Simulation summary

| Formula | Space group | Case | Functional | Remark | Result |
|---|---|---|---|---|---|
| tetragonal Be₂SSe | P4̄m2 | uniaxial [110] strain of +0.8% | DFT-r2SCAN | - | avg. transverse strain ε_T -0.222 % |
| trigonal Cr-Fe compound Cr₂Fe | P3̄m1 | at 2.5 GPa | DFT-PBEsol | - | atomic volume 11 A^3/atom |
| orthorhombic Nb-Pt compound NbPt₂ | Immm | - | DFT-PBEsol | without LO-TO splitting | maximum zone-center phonon frequency (no LO-TO splitting) 199 1/cm |
| B33 NiTi | - | -1% equibiaxial strain in (001) | DFT (LDA) | - | density of electronic states g(E) within roughly 0.2 eV on either side of the Fermi level 0.737 states/eV per atom; Fermi-surface average of v_F 2.069 10⁵ m/s |
| HfPbO4 | I41md | - | DFT-r2SCAN | doubtful: the cell and its end members may not have kept one structure | formation energy referenced to the P42/mnm phases of PbO₂ and HfO₂ 33.22 meV atom⁻¹ |
| trigonal MgZn₂SeTe₂ | P3m1 | uniaxial [0001] strain of +2.4% | DFT-PBEsol | - | total energy per atom referenced to zero strain 3.462 meV atom⁻¹; applied uniaxial stress (σ > 0 for tension) 1.754 GPa |
| cubic Ge₃P₄ | P4̄3m | cell parameters taken from Si₃P₄ | HSEsol | - | computed smallest direct gap 0.504 eV |
| rhombohedral V-Mo-Ni compound V₃Mo₃Ni₂ | R32 | - | PET-OMat-S (machine-learned potential) | - | transverse elastic wave velocity in the polycrystal 3.194 km s⁻¹; Debye temperature (elastic) 446.0 K |
| ZrSi2 | I4/mmm | - | DFT (LDA) | doubtful: it includes the strain energy of another functional's geometry | total energy with respect to the Cmcm structure 281.7 meV atom⁻¹ |
| LaPt3Al2 | P6/mmm | +6.75% shear strain between [0001] and [11-20] | DFT-PBEsol | - | density of electronic states g(E) within roughly 0.2 eV on either side of the Fermi level 0.331 states/eV per atom; total energy per atom referenced to zero strain 17.82 meV atom⁻¹; shear stress σ_s 4.736 GPa |
| monoclinic potassium lithium tin sulfide KLiSnS₂ | C2/m | at 4 GPa | DFT-HSE06 | - | softest optical mode frequency at q = 0 (negative if unstable) 27.45 1/cm |
| Sc3Al2N5 | R-3m | +2% biaxial strain in the (0001) plane | DFT-HSE06 | - | computed band gap E_g 1.6 eV |